Crystal	System	Functional	Remark	Result
amorphous 5:1:3 indium-gallium-zinc oxide	In atom (bonded to 5 O; 2.70 Å from the defect) at an O vacancy holding two H (charge +2; as one H on metal and a hydroxyl; the missing O was bonded to 2 In and 2 Zn; nearest metals In at 1.9 Å, Zn at 2.1 Å, Zn at 2.2 Å, In at 2.6 Å and Zn at 3.7 Å)	r²SCAN	such values missed their lab check, which had only other elements; a learned potential made the glass	quadrupole coupling C_Q of ¹¹⁵In 254 MHz; field-gradient asymmetry η 0.73
non-crystalline In2O3	In atom (bonded to 5 O; 3.51 Å from the defect) at interstitial H (charge -1; as H on metal; nearest metals In at 1.9 Å, In at 2.1 Å, In at 2.9 Å, In at 3.3 Å and In at 3.4 Å)	r²SCAN	such values missed their lab check, which had only other elements; a learned potential made the glass; usually not the lowest form at this charge; the sign means little, as η is near 1	quadrupole coupling C_Q of ¹¹⁵In 142 MHz; field-gradient asymmetry η 0.98
amorphous In-Ga oxide (In:Ga = 2:1)	In atom (bonded to 6 O; 3.90 Å from the defect) at interstitial H (charge -1; as H on metal; nearest metals Ga at 1.7 Å, In at 1.9 Å, Ga at 3.0 Å, In at 3.2 Å and In at 3.4 Å)	r²SCAN	such values missed their lab check, which had only other elements; a learned potential made the glass; the structure isn't a minimum in HSE06; usually not the lowest form at this charge; the sign means little, as η is near 1	quadrupole coupling C_Q of ¹¹⁵In 90 MHz; field-gradient asymmetry η 0.93
amorphous 10:1:1 indium-gallium-zinc oxide	In atom (bonded to 6 O; 3.35 Å from the defect) at an O vacancy with one H 2.1 Å away (charge -1; as H on metal; the missing O was bonded to 3 In and 1 Zn; the metals nearest to the vacant site are In at 1.6 Å, In at 1.8 Å, Zn at 2.4 Å, In at 2.8 Å and In at 3.5 Å)	HSE06 on r²SCAN geometries	such values missed their lab check, which had only other elements; a learned potential made the glass; it may ionize in a larger cell; metals trap two of the electrons, and in HSE06 such forms are almost never as stable as charge +1	quadrupole coupling C_Q of ¹¹⁵In -251 MHz